PBEsol predicts that rhombohedral AgNCO [R3m, No. 160] (with the lattice vectors of NaNCO) has a computed band gap E$_{g}$ of 1.7 eV.
PBEsol predicts that tetragonal Co$_{5}$Ti$_{4}$Mg [P4/mmm, No. 123] has a computed band gap E$_{g}$ of 0.0 eV.